Formula, Symmetry, Method, Result
TiMn6Al5, Immm, r2SCAN meta-GGA, average Bader volume of Ti 10.8 Å3; average Bader volume of Mn 16.2 Å3; average Bader volume of Al 12.6 Å3
MgIn2Se4, P-42m, r2SCAN+rVV10, electron density-of-states effective mass 0.17 m₀; CB effective density of states at 300 K 1.8e+18 cm^-3; energy separation between the two lowest conduction bands 0.96 eV; m_h* 1.0 m₀; m_h* (DOS) 2.7 m₀; 300 K effective density of valence-band states N_V 1.1e+20 cm^-3
RuCl₂F₅, "P1̄, no. 2", r2SCAN+rVV10, Ru 4d PDOS at E_F (states/eV/Ru atom) 0.67; Cl 3p PDOS at E_F (states/eV/Cl atom) 0.74; F 2p PDOS at E_F (states/eV/F atom) 0.066
Ru₂Sn₁₃, "P1̄, no. 2", r2SCAN meta-GGA, density of states at the Fermi level with spin-orbit coupling 0.39 per eV per atom